{"formula": "the gas-phase protolysis Ti(N(CH3)2)2Cl2 + HI → Ti(N(CH3)2)Cl2I + HN(CH3)2", "xc": "ωB97X-D3(BJ)", "newly formed Ti–I bond distance in product 1 [angstrom]": 2.55, "Ti-I Mayer BO (bond formed, product 1)": 1.14, "Hirshfeld atomic charge of titanium in product 1 [e]": 0.38, "length of the newly formed H–N bond in the second product [angstrom]": 1.01, "Mayer bond order between the newly bonded H and N atoms in the second product": 0.98}